First-principles data

Crystal & Symmetry & System & Theory & Remark & Result \\
\hline
SrLaCo(100) & Cmcm & slab thickness = 7.8 Å & GGA-PBEsol & - & DOS near E$_F$ (about ±0.2 eV) 1.111 states/eV per atom; spin polarization near the Fermi level 4.32 %; largest on-site spin moment 0.533 μ_B \\
NbRu$_3$Ge$_2$ & P4/mmm & - & GGA-PBEsol & - & DOS near E$_F$ (about ±0.2 eV) 0.558 states/eV per atom \\
Ta$_2$WMo$_6$ & - & film with its surfaces parallel to the (100) planes, slab thickness of about 12 Å, indexed in the ordered cell, Mo atoms nearest the surface replaced with Co & HSE & - & DOS near E$_F$ (about ±0.2 eV) 0.387 states/eV per atom \\
Ti$_2$Ge(101) & I4/mcm & slab thickness = 11.7 Å & LDA & - & DOS near E$_F$ (about ±0.2 eV) 0.817 states/eV per atom \\
Sc$_2$Cu$_2$Sn & Cmmm & - & GGA-PBEsol & - & DOS near E$_F$ (about ±0.2 eV) 0.766 states/eV per atom \\
RbKPt$_2$O$_4$ & Amm2 & - & GGA-PBEsol & - & DOS near E$_F$ (about ±0.2 eV) 0.572 states/eV per atom; G$_H$ 13.12 GPa; modulus of elasticity (Hill average) 34.63 GPa; Hill-averaged Poisson ratio 0.320; polycrystalline P-wave velocity 2.925 km/s; S-wave velocity of the polycrystalline material 1.506 km/s \\
La$_3$PtTe$_2$(100) & I4/mmm & slab thickness = 6.7 Å & HSE & - & DOS near E$_F$ (about ±0.2 eV) 0.498 states/eV per atom \\
BaRh$_4$Sn$_6$(001) & I-42m & slab thickness = 4.8 Å & vdW-DF3-opt2 & - & DOS near E$_F$ (about ±0.2 eV) 0.605 states/eV per atom \\
InSn(11-20) & P-6m2 & slab thickness = 9.7 Å & HSE & doubtful & DOS near E$_F$ (about ±0.2 eV) 0.510 states/eV per atom \\
Mg$_2$LaSnGe(100) & I4mm & slab thickness = 8.8 Å & GGA-PBEsol & - & DOS near E$_F$ (about ±0.2 eV) 0.660 states/eV per atom \\
Os$_2$B$_3$(10-10) & P6$_3$/mmc & slab thickness = 10.1 Å & r2SCAN+SOC & - & DOS near E$_F$ (about ±0.2 eV) 0.251 states/eV per atom \\
Au$_4$Cu$_4$Sn(001) & I4/m & slab thickness = 8.7 Å & GGA-PBEsol & doubtful & DOS near E$_F$ (about ±0.2 eV) 0.343 states/eV per atom \\
Ir$_3$Si$_2$(11-20) & P-3m1 & slab thickness = 7.9 Å & HSE & - & DOS near E$_F$ (about ±0.2 eV) 0.407 states/eV per atom \\
Ta$_3$Cr & - & film with its surfaces parallel to the (110) planes, thickness ≈ 9 Å & GGA-PBEsol & - & DOS near E$_F$ (about ±0.2 eV) 1.056 states/eV per atom \\
YZr$_3$(0001) & P6$_3$/mmc & slab thickness = 10.4 Å & GGA-PBEsol & - & DOS near E$_F$ (about ±0.2 eV) 1.243 states/eV per atom \\
Au3Cu2 & I4/mmm & (110) surface, 4.0 Å film & BEEF-vdW & doubtful & DOS near E$_F$ (about ±0.2 eV) 0.307 states/eV per atom \\
AgCuSn(100) & I4/mmm & slab thickness = 6.2 Å & BEEF-vdW & - & DOS near E$_F$ (about ±0.2 eV) 0.423 states/eV per atom \\
Ir3Co4 & R-3m & (11-20) surface, 6.6 Å film & r2SCAN+rVV10 & doubtful & DOS near E$_F$ (about ±0.2 eV) 0.904 states/eV per atom; spin polarization near the Fermi level -41.99 % \\
PdAu$_3$Al(110) & C2/m & slab thickness = 11.4 Å & r²SCAN & - & DOS near E$_F$ (about ±0.2 eV) 0.297 states/eV per atom \\
TiNbGe & I4/mmm & (001) surface, 14.2 Å film & GGA-PBEsol & - & DOS near E$_F$ (about ±0.2 eV) 0.818 states/eV per atom \\
HfZrCSi & - & (110) film, about 12 Å thick (on the ordered crystal's own axes) & r²SCAN & - & DOS near E$_F$ (about ±0.2 eV) 0.197 states/eV per atom \\
BaPt$_4$Si$_4$ & I4/m & - & OFR2 & - & DOS near E$_F$ (about ±0.2 eV) 0.264 states/eV per atom \\
VAu$_3$(001) & P4/nmm & slab thickness = 13.3 Å & LDA & - & DOS near E$_F$ (about ±0.2 eV) 0.765 states/eV per atom \\
NbPtAu(001) & Cmcm & slab thickness = 6.9 Å & MS1 & - & DOS near E$_F$ (about ±0.2 eV) 1.189 states/eV per atom \\
HfZrCoAs & - & film with its surfaces parallel to the (100) planes, slab thickness of about 10 Å, indexed in the ordered cell, As atoms nearest the surface replaced with P & r²SCAN & - & DOS near E$_F$ (about ±0.2 eV) 0.521 states/eV per atom; spin polarization near the Fermi level 8.09 %; largest on-site spin moment 0.163 μ_B \\
IrRh$_2$Zn(100) & I4/mmm & slab thickness = 7.6 Å & GGA-PBEsol & - & DOS near E$_F$ (about ±0.2 eV) 1.127 states/eV per atom \\
PtB & I4/mmm & (100) surface, 9.5 Å film & r²SCAN & - & DOS near E$_F$ (about ±0.2 eV) 0.281 states/eV per atom \\
PtNi$_2$Si$_3$ & R3m & - & r²SCAN & - & DOS near E$_F$ (about ±0.2 eV) 0.398 states/eV per atom \\
Ta₂NbWRu₂(100) surface & Cmmm, orthorhombic & slab thickness = 4.4 Å & HSE & - & DOS near E$_F$ (about ±0.2 eV) 0.668 states/eV per atom \\
Cr4Al & I4/m & - & HSE03 & - & DOS near E$_F$ (about ±0.2 eV) 0.496 states/eV per atom \\
ordered W$_{0.1}$Mo$_{0.9}$(110) & P4/mmm & slab thickness = 8.9 Å & SG4 & doubtful & DOS near E$_F$ (about ±0.2 eV) 0.945 states/eV per atom \\
CaPdAuGa2 & - & (100) film, about 8 Å thick (on the ordered crystal's own axes), with Cu for the outermost Au & r²SCAN & - & DOS near E$_F$ (about ±0.2 eV) 0.625 states/eV per atom \\